DFT results

TPSS predicts that a neutral Mg antisite on the Bi site in Mg6Bi2N (Fm-3m, No. 225) (supercell size: 36 atoms) has a DOS within ~0.4 eV of EF of 0.209 states/eV per atom.